Computed values

Calculations on the reaction O-H* + SiH2(NEt2)2 → O-SiH(NEt2)2* + H2 (SiH2(NEt2)2 = bis(diethylamino)silane) on amorphous SiO2 with 4.1 OH per nm² (1.45 nm² cell, gas at 10 Pa) with transition-state theory on rev-vdW-DF2//r²SCAN+rVV10 (remark: this method missed its lab check on sticking probabilities; one patch of a glass that a learned potential made; the adsorbed and transition states count from slightly different forms of the surface; the slab has a lower form; with estimated vibrations) yield a log10[k(250 °C)/s⁻¹] for the adsorbed precursor state reacting of -1.6.